r2SCAN run on rubidium europium tungsten oxide RbEuW2O8 (C2/c) finished: average electron effective mass = 15.00 m_0
r²SCAN+U+rVV10 run on VNICl3 (P-1) finished: average electron effective mass = 27.00 m_0
r²SCAN+rVV10 run on Rb2Nb2P2S11 (P21/m) finished: average electron effective mass = 3.30 m_0
r²SCAN+rVV10 run on Ca6Sb2AsP (P2_1/c) finished: average electron effective mass = 0.91 m_0